Computed values

Within PET-OMat-S (machine-learned potential), the zirconium molybdenum silicide Zr2MoSi6 (No. 21) is found to have a heat of formation of -0.48 eV atom⁻¹.

Within MACE-MPA-0 (machine-learned potential), VTaCN (P-6m2) is found to have a heat of formation of -0.63 eV atom⁻¹.